Computed values

Compound, Symmetry, Case, Theory, Remark, Result
TaCuGeSi, P4/nmm, -, HSEsol, -, calculated band-gap energy 0.0 eV
La2AuCuGe2, P3m1, -, r2SCAN meta-GGA, -, E_form -0.8 eV atom⁻¹
Hf3PbO8, Immm, -1% biaxial strain in the (001) plane, rev-vdW-DF2, -, total energy per atom referenced to zero strain 4.086 meV per atom; half-trace of the in-plane stress tensor (compression negative) -5.194 GPa
Pt3Cd, Pm-3m, "+1.6% biaxial strain in the (001) plane, other dimensions held", DFT (PBEsol), without LO-TO splitting, top zone-centre optical mode 180 cm^-1